[r2SCAN molecular dynamics] bare m-HfO2(-111) surface, one impact of a neutral 25 eV Ar atom, polar angle 75° from the surface normal, flight line 1.67 Å from Hf 0.9 Å down from the top and 1.94 Å from O 0.4 Å down from the top, slab temperature 0 K, depth = distance below the highest host atom, negative if above (remark: the total energy wasn't well conserved; one trajectory, not a mean): gain in potential energy (at 36.6 fs) = 0.06 eV, gain in potential energy (at 42.6 fs) = 0.02 eV, gain in potential energy (at 78.1 fs) = 1.46 eV, gain in potential energy (at 85.5 fs) = 3.52 eV, gain in potential energy (at 103.1 fs) = 1.69 eV, gain in potential energy (at 133.8 fs) = 1.04 eV
[r2SCAN on HSE06 geometries] β-Ga2O3 (C2/m, monoclinic), Fe–F defect pair (Fe_{Ga}–F_{O}), charge 0, spin 2, on the O site with 3 Ga at a mean 1.91 Å and the Ga site with 6 O at a mean 2.00 Å, about C1 symmetry, nucleus: O with 2 Ga at 1.81 to 1.82 Å and 1 Fe at 1.98 Å, 1.98 Å from the atom with the most spin: quadrupole coupling eQVzz/h of ¹⁷O = 5.78 MHz, net spin on the atom (in its Voronoi cell) = 0.075 electrons
[RPBE ΔSCF on r2SCAN+rVV10 geometries] bare Ir(111), C atom (in C7H9Ru; bonded to 3 C and Ru) of the adsorbed product of the step Ru(EtCp)2 → Ru(EtCp)* + EtCp*, coverage 0.98 per nm² (remark: not checked against measurements; the product may have lower forms): core-level C 1s binding-energy shift (relative to C bonded to 3 C and Ru in gaseous Ru(EtCp)2, after adding the adsorbate-free surface's work function) = -0.08 eV
[r²SCAN] InP (F-43m, cubic), (110) cleavage through a layer of interstitial H, H at 2.03 atoms per nm² = 1 per 2 primitive cells of the plane, no net charge, cut between atomic planes spaced 2.09 Å, In+P on both sides, relaxed cleaved surface carrying H: Bader charge of H = -0.45 e, shortest H-P distance = 1.416 Å, height of H above the outermost host atom = 0.65 Å, magnetic moment of H = 0.00 μB
[HSE06 ΔSCF on r2SCAN geometries] amorphous In-Zn mixed oxide with a molar In-to-Zn ratio of 2:1, O atom (of a hydroxyl; neighbours Zn at 2.03 Å (which has 5 O), Zn at 2.05 Å (4 O), Zn at 2.18 Å (6 O); H at 0.971 Å; 0.97 Å from the defect) at interstitial H (charge -1; as a hydroxyl; nearest metals Zn at 2.4 Å, Zn at 2.5 Å, Zn at 2.5 Å, Zn at 2.6 Å and In at 3.0 Å) (remark: a learned potential made the glass; it may ionize in a larger cell; metals trap two of the electrons, and in HSE06 such forms are almost never as stable as charge +1; without the cell's charged background, about 0.2 eV higher per unit of positive charge): core-level O 1s binding-energy shift (relative to its element's mean in the defect-free film) = 0.71 eV
[r²SCAN] InAs (F-43m, cubic), (111)[11-2] shear superimposed on a constant hydrostatic tensile stress of 2 GPa, other stress components relaxed, stress and strain relative to the hydrostatic state: stiffness of the softest long-wavelength acoustic wave (at 35% shear strain) = 3.2 GPa
[r2SCAN+rVV10] bare Mo(110), band of the antisymmetric deformation of CH3 bonded to three Mo (the higher in wavenumber of 2 such; one mode per cell) at the reacting site after the step Pt(MeCp)Me3 → Pt(MeCp)Me2* + Me*, 1.1 nm² cell (remark: not checked against measurements; other bonds also changed, which the equation doesn't show; the product may have lower forms): infrared intensity (per cell, field normal to the surface) = 0.0 km/mol
[r2SCAN+rVV10] a free-standing (-111) film of 6 cation layers cut from monoclinic (P21/c) ZrO2, with 2 H2O taken up on each face, doped with 1 Ti for Zr per 44 Å² cell, dopants in the middle layers (remark: not checked against measurements): mean change on doping in the bond vectors of cation layer 1 (counted from the surface, mean of both faces) = 0.02 Å, mean change on doping in the bond vectors of cation layer 2 (counted from the surface, mean of both faces) = 0.03 Å, mean change on doping in the bond vectors of cation layer 3 (counted from the surface, mean of both faces) = 0.07 Å
[HSE06] B_Si–H complex near the SiO2/Si(001) interface (model 3), 7.7 Å on the silicon side of interface no. 1 (remark: one site in one model; not checked against measurements): passivation reaction energy (negative if exothermic) exchanging atoms with H2 molecules (Fermi level at mid-gap of Si) = 0.54 eV
[r2SCAN on r2SCAN+rVV10 geometries] bare W(110), surface W atom (bonded to 10 W, and to C and Zn of the adsorbate; 0.2 Å above the adsorbate-free surface's top heavy atom) beside intact adsorbed ZnEt2, coverage 0.88 per nm² (remark: at best metastable, as a reacted form is lower): Bader charge of W (ground state) = 0.25 e, Bader charge of W (with the core hole, counting its charge) = -0.36 e
[r2SCAN-D4//ωB97X-D3(BJ)] gas-phase reaction Ru(dmbd)(CO)2 + Si(NH2)4 → RuH(NHSi(NH2)3)(dmbd)(CO)2, second reactant: a molecular model of an amino group; surface modeled: silicon nitride; dmbd: 2,3-dimethylbutadiene (remark: not checked against measurements; the new group bends back onto the metal, which a surface may not allow): reaction enthalpy at 298 K = -38.8 kJ/mol
[transition-state theory on r2SCAN+rVV10] α-cristobalite SiO2(101) with 4.9 single silanols per nm², reaction O-Zr(C5H5)(NMe2)(OH)* + H2O → O-Zr(C5H5)(OH)2* + HNMe2 (co-reactant's ligand exchange; following O-H* + ZrCp(NMe2)3 → O-Zr(C5H5)(NMe2)2* + HNMe2 and then O-Zr(C5H5)(NMe2)2* + H2O → O-Zr(C5H5)(NMe2)(OH)* + HNMe2; the grafted Zr is bonded to one O of the surface), 1.63 nm² cell (remark: this method missed its lab check on barriers): log10 of the rate constant of crossing the barrier in s⁻¹ (from the adsorbed state, 100 °C) = 9.3, log10 of the rate constant of crossing the barrier in s⁻¹ (from the adsorbed state, 200 °C) = 10.4, log10 of the rate constant of crossing the barrier in s⁻¹ (from the adsorbed state, 300 °C) = 11.0, log10 of the rate constant of crossing the barrier in s⁻¹ (from the adsorbed state, 400 °C) = 11.5
[r²SCAN] zinc-blende GaAs (F-43m, cubic), W atom occupying a Ga lattice site (W_{Ga}), lowest-energy configuration for each charge state (remark: the spin is unsure): lowest principal value of the elastic dipole (positive if it expands the crystal) (charge 0) = 1.1 eV, middle principal value of the elastic dipole (positive if it expands the crystal) (charge 0) = 1.1 eV, highest principal value of the elastic dipole (positive if it expands the crystal) (charge 0) = 2.4 eV
[HSE06 (partly with r2SCAN force constants) + T-matrix and Boltzmann transport] diamond-cubic Ge (Fd-3m, cubic), Sr on a lattice site (Sr_{Ge}), 1E20 defects/cm3 of charge -2, Sr shifted off its lattice site (interstitial-like, adjacent vacancy), phonon scattering by carriers not included (remark: the same calculation in r2SCAN missed its lab check on dopants that give free carriers; from a small supercell, whose images affect the defect strongly; rough, as an atom is too loosely held to be harmonic): mean phonon-defect scattering rate (0.5 THz) = 1.2 ns⁻¹, mean phonon-defect scattering rate (1 THz) = 12 ns⁻¹, mean phonon-defect scattering rate (1.5 THz) = 63 ns⁻¹, mean phonon-defect scattering rate (2 THz) = 140 ns⁻¹, mean phonon-defect scattering rate (3 THz) = 110 ns⁻¹, mean phonon-defect scattering rate (4 THz) = 57 ns⁻¹
[r2SCAN+rVV10] bare TiO2 rutile (110) surface, surface Ti atom (bonded to 5 O, and to C of the adsorbate; 0.9 Å below the adsorbate-free surface's top heavy atom) beside the adsorbed product of the step AlMe3 → AlMe2* + Me*, adsorbed at an areal density of 0.87/nm² (remark: the product may have lower forms): shortest bond length Ti-O = 1.94 Å, longest bond length Ti-O = 2.40 Å, bond length Ti-C (to the adsorbate) = 2.06 Å
[transition-state theory on RPBE//r2SCAN+rVV10] unpassivated Ta(110) surface, reaction C5H5* → C5H4* + H* (ligand's decomposition on a metal; following CpH → C5H5* + H), 1.23 nm² simulation cell: log10 of the rate constant of crossing the barrier in s⁻¹ (100 °C) = 3.5, log10 of the rate constant of crossing the barrier in s⁻¹ (200 °C) = 5.6, log10 of the rate constant of crossing the barrier in s⁻¹ (300 °C) = 7.0, log10 of the rate constant of crossing the barrier in s⁻¹ (400 °C) = 8.0
[PBEsol] RhAl (Pm-3m, cubic), silicon atoms randomly occupying aluminum lattice sites, concentration 6% on the aluminum sublattice, 2.8 per 100 sites overall: root-mean-square displacement of the atoms from their lattice sites = 0.03 Å, largest principal strain against the perfect crystal at equal volume (in any cell, uncertain by up to 2 points) = 0.2 %
[r²SCAN] amorphous In-Ga mixed oxide with a molar In-to-Ga ratio of 2:1, Ga atom (bonded to 6 O at 1.85 to 2.13 Å), quenched structure 3, no defects (remark: such values missed their lab check; a learned potential made the glass): quadrupole coupling C_Q of ⁷¹Ga = -13.0 MHz, field-gradient asymmetry η = 0.89
[optB88-vdW on rev-vdW-DF2 geometries] bare TiN(100), ordered monolayer of the thiol C12H23F3S (R-SH → RS* + ½ H2, R = 12,12,12-trifluorododecyl), 4.48 molecules per nm², 2 per cell (remark: this kind of calculation missed its lab check; such changes were mostly too negative; noisy by about 0.05 eV): change in work function on coating = 2.81 eV
[RPBE] diffusion of Re through the fcc Rh lattice (remark: the same calculation in r2SCAN missed its lab check; not relaxed in its magnetic state): activation energy including any defect formation = 4.20 eV
[r2SCAN with half a core hole] In-Ga-Zn oxide (amorphous, 1:4:1 metal atomic ratio), O atom (of a hydroxyl; neighbours Ga at 1.84 Å (which has 5 O), Zn at 1.93 Å (4 O); H at 0.993 Å; 0.99 Å from the defect) at interstitial H (charge +1; as a hydroxyl; nearest metals Zn at 2.5 Å, Ga at 2.5 Å, Ga at 2.6 Å, Zn at 2.6 Å and Ga at 2.7 Å) (remark: such values missed their lab check; a learned potential made the glass): shift of the onset of the O K-edge absorption (relative to the same atom without the defect) = 1.87 eV, shift of the centroid of the O K-edge absorption (relative to the same atom without the defect) = 1.86 eV
[r2SCAN+rVV10] 5-atom Pt nanocluster on a single-layer 1T-PtSe2 nanosheet, without surface reaction (remark: this method missed its lab check; rests on an intact structure that is metastable against reacting with the surface): energy of the heaped or upright form less the flat-lying form = -0.78 eV
[TASK] regular O atom (as a self-trapping site) near the interface of amorphous HfO2 on amorphous InGaZn4O7, a-HfO2 side, 3.7 Å from interface 1, site with 2 Hf nearest neighbors (remark: one site in one model; the glass itself may hold the carrier; the same calculation in HSE06 missed its lab check): transition level above valence band of amorphous InGaZn4O7 (+2/0) = 0.06 eV
[r2SCAN+rVV10//rev-vdW-DF2] C2H5* → CH3CH* + H* step on Al-terminated D0₂₃-ZrAl3(110) (remark: not checked against measurements): reaction energy (each species adsorbed separately) = -0.13 eV